Calculated properties

Ga3PAs2 in P63mc
functional: PET-MAD-S 1.6+D3(BJ) (machine-learned potential)
enthalpy of formation: -0.45 eV/atom

N-melilite Gd₂N₄O₃Si₃
functional: PBE+U
enthalpy of formation: -2.36 eV/atom

ordered BaTi₀.₅Zr₀.₅O₃ in P4/mmm, tetragonal
functional: GGA-PBEsol
enthalpy of formation: -3.27 eV/atom

Li2FeCo3O8 in R3m
functional: GGA-PBE
enthalpy of formation: -1.32 eV/atom